zinc-blende SiGe in F-43m, B on Si's site next to a vacancy of Si, an ordered alloy / r²SCAN (remark: B_Si–v_Si(+1) can rearrange into a lower defect; B_Si–v_Si can rearrange into a lower defect) / trap level Et − Ev (+/0) -0.02 eV
RbNa₂TmF₆ in R3, rhombohedral, Hᵢ center / HSE06 (remark: 4f levels left out) / trap level Et − Ev (+/-) 6.07 eV / trap depth Ec − Et (+/-) 2.45 eV
ZnIn₂TeSe₃ in P1, triclinic, F_Te center / HSE06 / trap level Et − Ev (+/-) 1.22 eV / trap depth Ec − Et (+/-) 0.44 eV
wurtzite AlN, S_N-Si_Al pair / r²SCAN / trap level Et − Ev (2+/+) 3.54 eV / trap level Et − Ev (+/0) 3.82 eV